Computed values

[PBEsol ΔSCF on r2SCAN+rVV10 geometries] amorphous HfO2 with 6.7 OH per nm², C atom (bonded to 3 H and Al; 0.3 Å below the adsorbate-free surface's top heavy atom) of intact adsorbed AlMe2(OiPr), coverage 0.84 per nm² (remark: not checked against measurements; one small patch, and a learned potential made the glass): core-level C 1s binding-energy shift (relative to C bonded to 3 H and Al in gaseous AlMe2(OiPr), 1.95 Å from its heavy neighbour) = -2.39 eV